Computed values

crystal  symmetry  functional  result
PtTl2F6  P-3m1, trigonal  DFT-HSE06  computed smallest direct gap 3.964 eV
Mg2Al2MnS6  C2/m, monoclinic  DFT-PBEsol  largest spin moment on one atom 4.226 μB